First-principles data

Calculations on C9H13ClCuN2O3 in P21 with r²SCAN+rVV10 yield a site moments (Cu) of 0.64 μB and a site moments (Cl) of 0.05 μB. With r2SCAN meta-GGA, we obtain for ScCrAs2 in R-3m a site moments (Sc) of -0.05 μB, a site moments (Cr) of 2.96 μB and a site moments (As) of -0.09 μB. Calculations on FrNpF6 in P-1 with r²SCAN+U yield a site moments (Np) of 1.78 μB. With r²SCAN+U, we obtain for FeGaRuO6 in P-31c a site moments (Fe) of 3.99 μB, a site moments (Ru) of -1.08 μB and a site moments (O) of 0.04 μB.